First-principles data

MgZn$_3$Se$_4$ in P$\bar{4}$3m, Pt-for-Mg substitution, alloy with ordered site occupancies
functional: r²SCAN
shortest Pt–Se separation, defect charge 0: 2.49 Å
Pt displacement from the ideal lattice site, charge state 0: 0.28 Å
shortest Pt–Se separation, defect charge -1: 2.52 Å
Pt displacement from the ideal lattice site, charge state -1: 0.04 Å
shortest Pt–Se separation, defect charge -2: 2.42 Å
Pt displacement from the ideal lattice site, charge state -2: 0.69 Å

MgZn$_7$Se$_8$ in F$\bar{4}$3m, Pt interstitial defect, alloy with ordered site occupancies
functional: HSE
shortest Pt–Se separation, defect charge +2: 2.57 Å
shortest Pt–Se separation, defect charge +1: 2.36 Å
shortest Pt–Zn separation, defect charge 0: 2.37 Å